Within PBEsol+D3(BJ), Cu substituting for Sn (site 2 of 5) in Sn7ZnO8 (space group Amm2) (1 in 14) (remark: doubtful: it includes the strain energy of another functional's geometry) is found to have a substitution energy E_sub of 2.66 eV.

Within GGA-PBEsol, a Zn_Ga center in Cr6GaGe (space group Pm-3) (1 in 4) is found to have a substitution energy E_sub of 0.81 eV.

A Sr_Ba center (8-fold site) in Ba3SiO5 (space group I4/mcm) (1 in 12) was studied in PBEsol+D3(BJ) (remark: doubtful: it includes the strain energy of another functional's geometry), where its substitution energy E_sub equals -0.23 eV.

Within HSE, Bi substituting for Si in Ni6SiSb (space group P4/mmm) (1 in 4) is found to have a substitution energy E_sub of 2.51 eV.

Within AM05, a Hf_Cu center (site 1 of 2) in kesterite Cu2ZnGeS4 (space group I-4) (1 in 10) (remark: doubtful: it includes the strain energy of another functional's geometry) is found to have a substitution energy E_sub of -0.08 eV.

Within r2SCAN+D3(BJ), an I_Te center (site 2 of 3) in HfZrSeTe3 (space group Cm) (1 in 18) is found to have a substitution energy E_sub of -0.35 eV.

Within PET-OMat-S (machine-learned potential), a B_N center (next to 2 Hf, 2 Ti and 2 V) in Hf2Ti3VN6 (space group Pm) (1 in 12) is found to have a substitution energy E_sub of 2.02 eV.

Within SOGGA, an Al_In center in wurtzite InAs (space group P63mc) (1 in 18) (remark: doubtful: it includes the strain energy of another functional's geometry) is found to have a substitution energy E_sub of -0.32 eV.

Within r²SCAN, an As_N center in AgNCO (space group R-3) (1 in 12) (remark: doubtful: the cell isn't fully relaxed) is found to have a substitution energy E_sub of 1.87 eV.

A P_Se center (site 6 of 6) in WMo3Se6Te2 (space group Cm) (1 in 12) was studied in rVV10, where its substitution energy E_sub equals 0.94 eV.

K substituting for Cs in Cs2Sb2Al2O7 (space group P-3m1) (1 in 6) was studied in GGA-PBEsol, where its substitution energy E_sub equals 0.10 eV.

A Ni_Au center in MnPd9Au2 (space group P4/mmm) (1 in 8) was studied in MACE-MPA-0 (machine-learned potential), where its substitution energy E_sub equals 0.50 eV.

Cu substituting for Zn in Hf3Pd3Zn2 (space group P63/mcm) (1 in 8) was studied in HSE, where its substitution energy E_sub equals 0.54 eV.

Within MACE-MPA-0 (machine-learned potential), a P_Se center (site 2 of 3) in Mg2Pb5S4Se3 (space group Cm) (1 in 9) is found to have a substitution energy E_sub of 1.69 eV.

Within rev-vdW-DF2, a Bi_Hg center in Ag2HgSnSe2Te2 (space group Fmm2) (1 in 4) (remark: doubtful: it includes the strain energy of another functional's geometry) is found to have a substitution energy E_sub of 0.26 eV.

A Lu_Sc center in Sc2NiAl8 (space group P4/mmm) (1 in 8) was studied in rev-vdW-DF2 (remark: doubtful: it includes the strain energy of another functional's geometry), where its substitution energy E_sub equals 0.23 eV.

Pd substituting for Si in fluorite-type CoSi2 (space group Fm-3m) (1 in 32) was studied in r²SCAN (remark: doubtful), where its substitution energy E_sub equals 1.46 eV.

Within GGA-PBEsol, Bi substituting for Cd in Ca2CdAsSb (space group Cmc21) (1 in 6) is found to have a substitution energy E_sub of 1.80 eV.

Within HSE, a Cd_Mg center (next to 12 Cu and 4 Mg) in SrMg3Cu8 (space group P3m1) (1 in 9) is found to have a substitution energy E_sub of 0.20 eV.

Nb substituting for Ta in TaCo3 (space group I4/mmm) (1 in 8) was studied in r²SCAN, where its substitution energy E_sub equals 0.23 eV.

Within optB88-vdW, Rh substituting for Nb in beta-Nb2C (space group P-31m) (1 in 18) (remark: doubtful: it includes the strain energy of another functional's geometry) is found to have a substitution energy E_sub of 0.98 eV.

Within GGA-PBEsol, a Pt_Co center in CoAl11 (space group P-3m1) (1 in 4) is found to have a substitution energy E_sub of -0.94 eV.

A Ca_Ag center in Ag2CdSiS2Se2 (space group C2) (1 in 8) was studied in MACE-MPA-0 (machine-learned potential), where its substitution energy E_sub equals -2.72 eV.

Within HSE, Sb substituting for Bi in Ag2SnBiTe4 (space group P2/m) (1 in 4) is found to have a substitution energy E_sub of 0.28 eV.